Calculated properties

monoclinic AuAlS2 in No. 15 / r2SCAN+rVV10 / electric field gradient (EFG) Vzz at gold nuclei -45.9 ×10²¹ V/m² / Au-site field-gradient asymmetry parameter 0.11 / Au quadrupolar coupling constant CQ (absolute value) 607 MHz / position of the highest-frequency peak in the gold NQR spectrum 304 MHz
tetragonal RuIrGa2 in No. 123 / DFT (r2SCAN) / electric field gradient (EFG) Vzz at iridium nuclei -6.57 ×10²¹ V/m² / Ir-site field-gradient asymmetry parameter 0.00
monoclinic NbIr in No. 11 / DFT (r2SCAN) / electric field gradient (EFG) Vzz at iridium nuclei 7.70 ×10²¹ V/m² / Ir-site field-gradient asymmetry parameter 0.89
orthorhombic Ca5PtAg2 in No. 55 / DFT (r2SCAN) / electric field gradient (EFG) Vzz at platinum nuclei -19.5 ×10²¹ V/m² / Pt-site field-gradient asymmetry parameter 0.14
orthorhombic CuAuIn in No. 74 / DFT (r2SCAN) / electric field gradient (EFG) Vzz at gold nuclei -28.0 ×10²¹ V/m² / Au-site field-gradient asymmetry parameter 0.10
hexagonal Y7Au3 in No. 186 / DFT (r2SCAN) / electric field gradient (EFG) Vzz at gold nuclei 38.9 ×10²¹ V/m² / Au-site field-gradient asymmetry parameter 0.36 / Au quadrupolar coupling constant CQ (absolute value) 515 MHz / position of the highest-frequency peak in the gold NQR spectrum 263 MHz
orthorhombic Mn2Ir in No. 62 / DFT (r2SCAN) / electric field gradient (EFG) Vzz at iridium nuclei 10.5 ×10²¹ V/m² / Ir-site field-gradient asymmetry parameter 0.36 / Ir quadrupolar coupling constant CQ (absolute value) 207 MHz / position of the highest-frequency peak in the iridium NQR spectrum 106 MHz
NiAu2F8 in C2 / r2SCAN+U+rVV10 / electric field gradient (EFG) Vzz at gold nuclei -28.4 ×10²¹ V/m² / Au-site field-gradient asymmetry parameter 0.27
rhombohedral PdPt3In4 in No. 146 / DFT (r2SCAN) / electric field gradient (EFG) Vzz at platinum nuclei -1.51 ×10²¹ V/m² / Pt-site field-gradient asymmetry parameter 0.81
tetragonal Sc3Ir2Ga in No. 123 / DFT (r2SCAN) / electric field gradient (EFG) Vzz at iridium nuclei -3.59 ×10²¹ V/m² / Ir-site field-gradient asymmetry parameter 0.00 / Ir quadrupolar coupling constant CQ (absolute value) 70.7 MHz / position of the highest-frequency peak in the iridium NQR spectrum 35.4 MHz
orthorhombic K3Hg2 in No. 71 / DFT (r2SCAN) / electric field gradient (EFG) Vzz at mercury nuclei 7.46 ×10²¹ V/m² / Hg-site field-gradient asymmetry parameter 0.59 / Hg quadrupolar coupling constant CQ (absolute value) 69.8 MHz / position of the highest-frequency peak in the mercury NQR spectrum 36.9 MHz
orthorhombic TiIr in No. 63 / DFT (r2SCAN) / electric field gradient (EFG) Vzz at iridium nuclei 3.90 ×10²¹ V/m² / Ir-site field-gradient asymmetry parameter 0.13 / Ir quadrupolar coupling constant CQ (absolute value) 76.9 MHz / position of the highest-frequency peak in the iridium NQR spectrum 38.6 MHz
hexagonal La6RuIn2 in No. 189 / DFT (r2SCAN) / electric field gradient (EFG) Vzz at ruthenium nuclei 7.46 ×10²¹ V/m² / Ru-site field-gradient asymmetry parameter 0.24 / Ru quadrupolar coupling constant CQ (absolute value) 83.0 MHz / position of the highest-frequency peak in the ruthenium NQR spectrum 24.6 MHz / electric field gradient (EFG) Vzz at indium nuclei 14.9 ×10²¹ V/m² / In-site field-gradient asymmetry parameter 0.06
orthorhombic YPtGa in No. 62 / DFT (r2SCAN) / electric field gradient (EFG) Vzz at platinum nuclei 27.6 ×10²¹ V/m² / Pt-site field-gradient asymmetry parameter 0.32
HfZrIr4Zn2 in P4/mmm / DFT (r2SCAN) / electric field gradient (EFG) Vzz at iridium nuclei 0.96 ×10²¹ V/m² / Ir-site field-gradient asymmetry parameter 0.70 / Ir quadrupolar coupling constant CQ (absolute value) 19.0 MHz / position of the highest-frequency peak in the iridium NQR spectrum 10.2 MHz
tetragonal Ca5Au2Cd in No. 140 / DFT (r2SCAN) / electric field gradient (EFG) Vzz at gold nuclei -10.7 ×10²¹ V/m² / Au-site field-gradient asymmetry parameter 0.07 / Au quadrupolar coupling constant CQ (absolute value) 141 MHz / position of the highest-frequency peak in the gold NQR spectrum 70.7 MHz
Sc3Pt2 in R-3 / DFT (r2SCAN) / electric field gradient (EFG) Vzz at platinum nuclei -27.7 ×10²¹ V/m² / Pt-site field-gradient asymmetry parameter 0.17
tetragonal Ta5Nb4Ir in No. 123 / DFT (r2SCAN) / electric field gradient (EFG) Vzz at iridium nuclei -31.2 ×10²¹ V/m² / Ir-site field-gradient asymmetry parameter 0.00 / Ir quadrupolar coupling constant CQ (absolute value) 615 MHz / position of the highest-frequency peak in the iridium NQR spectrum 307 MHz
AuPCl4 in P21/c / r2SCAN+rVV10 / electric field gradient (EFG) Vzz at gold nuclei -49.4 ×10²¹ V/m² / Au-site field-gradient asymmetry parameter 0.36 / Au quadrupolar coupling constant CQ (absolute value) 654 MHz / position of the highest-frequency peak in the gold NQR spectrum 334 MHz
YbRuIrGe2 in I-4m2 / DFT (r2SCAN) / electric field gradient (EFG) Vzz at ruthenium nuclei 1.45 ×10²¹ V/m² / Ru quadrupolar coupling constant CQ (absolute value) 16.2 MHz / position of the highest-frequency peak in the ruthenium NQR spectrum 4.85 MHz / electric field gradient (EFG) Vzz at iridium nuclei 12.0 ×10²¹ V/m² / Ir-site field-gradient asymmetry parameter 0.00
V7Si in I4/mmm / DFT (r2SCAN) / electric field gradient (EFG) Vzz at silicon nuclei 0.44 ×10²¹ V/m² / Si-site field-gradient asymmetry parameter 0.00
tetragonal SrAgAu2Ga in No. 119 / DFT (r2SCAN) / electric field gradient (EFG) Vzz at gold nuclei -20.2 ×10²¹ V/m² / Au-site field-gradient asymmetry parameter 0.31 / Au quadrupolar coupling constant CQ (absolute value) 267 MHz / position of the highest-frequency peak in the gold NQR spectrum 136 MHz
tetragonal LaIrSi3 in No. 107 / DFT (r2SCAN) / electric field gradient (EFG) Vzz at iridium nuclei -10.8 ×10²¹ V/m² / Ir-site field-gradient asymmetry parameter 0.00
monoclinic PtAlTe4 in No. 12 / r2SCAN+rVV10 / electric field gradient (EFG) Vzz at platinum nuclei 5.05 ×10²¹ V/m² / Pt-site field-gradient asymmetry parameter 0.16